DFT results

crystal  space group  method  mean surface energy γ of the equilibrium morphology (slabs relaxed by ML force field, not by DFT) [J m⁻²]  percentage area of the dominant form in the equilibrium habit, from slabs optimised with a machine-learned interatomic potential and not DFT [%]  flatness of the Wulff construction from slabs optimized with a machine-learned interatomic potential and not with DFT  elongation of the Wulff polyhedron based on surface slabs relaxed by a machine-learned force field instead of DFT  Wulff particle sphericity Ψ (surface slabs relaxed by a machine-learning force field, not DFT)
monoclinic Mn2NbS6  #12  a learned potential, on slabs that it relaxed and DFT didn't  0.33  53  2.81  1.052  0.76
orthorhombic NiIrO4  #65  a learned potential, on slabs that it relaxed and DFT didn't  1.33  40  1.505  1.1  0.88
orthorhombic Zn7P10  #43  a learned potential, on slabs that it relaxed and DFT didn't  0.86  42  1.133  1.21  0.93
orthorhombic Ba2SiO4  #62  a learned potential, on slabs that it relaxed and DFT didn't  0.91  24  1.11  1.02  0.947
monoclinic Cu8Ge3  #12  a learned potential, on slabs that it relaxed and DFT didn't  1.30  37  1.06  1.06  0.93
AlS  R3m  a learned potential, on slabs that it relaxed and DFT didn't  0.28  79  8.23  1  0.50
trigonal HfTa2C3  #164  a learned potential, on slabs that it relaxed and DFT didn't  2.11  100  1.001  1  0.81
monoclinic SrAl2O4  #4  a learned potential, on slabs that it relaxed and DFT didn't  1.58  20  1.12  1.01  0.949